Computed values

Crystal	Symmetry	System	Theory	Remark	Result
L12 Pt$_3$Ag	Pm$\bar{3}$m	rhenium incorporated on the silver sublattice (ReAg), 1 in 8	OFR2	-	DOS within ~0.4 eV of E$_F$ 0.913 states/eV per atom
Mn2Fe9Co	P-6m2	Ru substituting for Fe (site 1 of 5), 3.7% Ru	HSE06	not the ground state	DOS within ~0.4 eV of E$_F$ 0.421 states/eV per atom; near-E$_F$ spin polarization -44.45 %
RuNi$_3$Si$_8$ (ruthenium nickel silicide)	Fmmm	gallium incorporated on the silicon sublattice (GaSi), 1 in 16	HSEsol	-	DOS within ~0.4 eV of E$_F$ 0.187 states/eV per atom
V2CuAl	P4/mmm	neutral Al-on-V antisite, 32-atom cell	PBEsol	-	DOS within ~0.4 eV of E$_F$ 0.751 states/eV per atom
F1 Hf9 N5 Zr3	P$\bar{1}$	close pair	optB88-vdW	-	DOS within ~0.4 eV of E$_F$ 0.607 states/eV per atom
Zr$_2$In$_9$ intermetallic	P$\bar{3}$m1	-	r2SCAN+SOC	-	DOS within ~0.4 eV of E$_F$ 0.413 states/eV per atom
A15 Ti$_3$Ir	Pm$\bar{3}$n	lithium incorporated on the titanium sublattice (LiTi), 1 in 24	r2SCAN	-	DOS within ~0.4 eV of E$_F$ 1.202 states/eV per atom
Co$_3$AgCu$_3$ intermetallic	I4mm	manganese incorporated on the copper sublattice (MnCu) (next to 4 Co and 8 Cu), 1 in 15	OFR2	-	DOS within ~0.4 eV of E$_F$ 0.689 states/eV per atom; near-E$_F$ spin polarization -56.56 %; net spin magnetisation per cell 29.28 μB; largest atomic spin magnetic moment 3.492 μB
ordered Sr$_{0.375}$Ca$_{0.625}$	Cmmm	yttrium incorporated on the strontium sublattice (YSr) (next to 10 Ca and 2 Sr), 16.7% Y	r2SCAN	-	DOS within ~0.4 eV of E$_F$ 1.215 states/eV per atom
SrAgO2	P4/mmm	S substituting for O, 1 in 16	TM	-	DOS within ~0.4 eV of E$_F$ 0.160 states/eV per atom
V$_2$Mo$_2$Al$_3$ intermetallic	R$\bar{3}$m	neutral molybdenum on the aluminum site (Mo$_\text{Al}$) (14-fold site), 28-atom cell	TM	-	DOS within ~0.4 eV of E$_F$ 0.676 states/eV per atom
B1 Ba2 Ge1 Pt6	R$\bar{3}$m	sulfur incorporated on the boron sublattice (SB), 1 in 4	r2SCAN	-	DOS within ~0.4 eV of E$_F$ 0.348 states/eV per atom
Y$_3$InO (yttrium indium oxide)	P6$_3$/mmc	-	r2SCAN+D3(BJ)-ATM	-	DOS within ~0.4 eV of E$_F$ 0.799 states/eV per atom
CaLa$_2$CoBi intermetallic	P4/mmm	neutral lanthanum vacancy defect (VLa), 30-atom cell	PBEsol	-	DOS within ~0.4 eV of E$_F$ 0.605 states/eV per atom
hexagonal GdH$_3$	P$\bar{3}$c1	-	PBEsol	-	DOS within ~0.4 eV of E$_F$ 0.026 states/eV per atom; largest atomic spin magnetic moment 6.821 μB
CaSc$_2$Zn$_9$ intermetallic	C2/m	-	HSE06	-	DOS within ~0.4 eV of E$_F$ 0.410 states/eV per atom
BaPtCu intermetallic	P$\bar{6}$m2	-	rMS-RPBEl	-	DOS within ~0.4 eV of E$_F$ 0.422 states/eV per atom
BaCa$_3$Pd intermetallic	Pm$\bar{3}$m	neutral barium vacancy defect (VBa), 40-atom cell	v2-sregTM	-	DOS within ~0.4 eV of E$_F$ 0.909 states/eV per atom
B35 FeGe	-	ruthenium incorporated on the iron sublattice (RuFe), 1 in 18	PBEsol	-	DOS within ~0.4 eV of E$_F$ 0.824 states/eV per atom; near-E$_F$ spin polarization -55.01 %; net spin magnetisation per cell 22.22 μB; largest atomic spin magnetic moment 1.592 μB
LaTi$_3$O$_7$ (lanthanum titanium oxide)	P2$_1$/m	sulfur incorporated on the oxygen sublattice (SO) (site 5 of 7), 1 in 28	r2SCAN	doubtful: the average over energy may be far from the value at the Fermi level itself, and can even change the other way	DOS within ~0.4 eV of E$_F$ 0.304 states/eV per atom
Ba$_3$Fe$_2$InO$_9$ (barium iron indium oxide)	P$\bar{3}$m1	aluminum incorporated on the iron sublattice (AlFe), 1 in 4	r2SCAN+rVV10	-	DOS within ~0.4 eV of E$_F$ 0.293 states/eV per atom; near-E$_F$ spin polarization -19.99 %; net spin magnetisation per cell 9.867 μB; largest atomic spin magnetic moment 2.789 μB
SrAu$_3$Ag$_2$ intermetallic	P6/mmm	neutral gold vacancy defect (VAu), 36-atom cell	SOGGA	-	DOS within ~0.4 eV of E$_F$ 0.360 states/eV per atom
Pd$_4$SnPb intermetallic	Pmn2$_1$	-	WC	-	DOS within ~0.4 eV of E$_F$ 0.401 states/eV per atom
Pd3Bi2S2	I213	-	LDA	-	DOS within ~0.4 eV of E$_F$ 0.279 states/eV per atom